Calculations on LiBe2AlS4 (Pc) with HSEsol yield an atomic volume of 16.4 Å³ per atom.
With HSE06 hybrid DFT, we obtain for LaLu3Te6 (C2/m) a formation enthalpy of -1.64 eV/atom.
With r2SCAN meta-GGA, we obtain for γ-molybdenum monocarbide (spin-orbit: if heavy) a 300 K resistivity of 8-nm-wide square nanowires from r2SCAN, corrected for spin-orbit interaction where applicable of 22.3 μΩ-cm.
Calculations on wurtzite GeSi (P63mc) (temperature: 300) with DFT (PBEsol) yield a largest principal value of the PBEsol BTE lattice thermal conductivity tensor at 300 K of 98.02 W/(m K), a κl,avg (300 K, isotopically pure, BTE, PBEsol) of 118.98 W/(m K), a four-phonon scattering fraction for heat-carrying phonons at 300 K (BTE, PBEsol) of 16.7 %, a MFP above which phonons contribute half of κL at 300 K from the Boltzmann transport equation with PBEsol of 847.6 nm, a phonon thermal conductivity in the a direction at 300 K from the BTE with PBEsol force constants of 98.02 W/(m K) and a PBEsol phonon thermal conductivity in the b direction at 300 K from Boltzmann transport theory of 98.02 W/(m K).
With r2SCAN meta-GGA, we obtain for the (100) facet of calcium indium oxide (CaIn₂O₄) (Fd3̄m) a surface energy per unit area of 1.06 J/m².
Calculations on strontium gold bismuth antimonide (Sr₁₀Au₅Bi₂Sb₃) (I4/mmm) with r2SCAN+rVV10 yield a net magnetization of 0.00 μB/atom.
With r2SCAN meta-GGA, we obtain for Ba4Al8O15 (P6322) a rigidity modulus of 48 GPa and a tensile modulus of 122 GPa.
Calculations on lithium yttrium boride (LiYB₄) (Cmmm) with r2SCAN meta-GGA yield a net magnetization of 0.00 μB/atom.